Sn4Si3 [R3m] | SCAN (remark: doubtful: it includes the strain energy of another functional's geometry) | ΔEf 0.20 eV atom⁻¹
CaCdMn₈As₄ [P2/m, No. 10] | hybrid DFT (HSE06) (remark: doubtful: it includes the strain energy of another functional's geometry) | ΔEf -0.19 eV atom⁻¹
LaInSe₂ [Pm, No. 6] | optB88-vdW | ΔEf -1.47 eV atom⁻¹
Ti₄AuTl₃ [P4/mmm, No. 123] | optB88-vdW (remark: doubtful: it includes the strain energy of another functional's geometry) | ΔEf 0.01 eV atom⁻¹
Mg₂Ge₃ZnS₆ [P2/m, No. 10] | DFT-PBEsol | ΔEf -0.72 eV atom⁻¹
Ta₃Nb₄Co₆ [R3̄m, No. 166] | DFT-PBEsol | ΔEf -0.26 eV atom⁻¹
Sr₂Ba₂Mg₂P₂BiSb [Cm, No. 8] | PET-MAD-S 1.6 (machine-learned potential) | ΔEf -1.12 eV atom⁻¹
MgCd3TeSe3 [Cm] | PET-OMAD-S (machine-learned potential) | ΔEf -0.65 eV atom⁻¹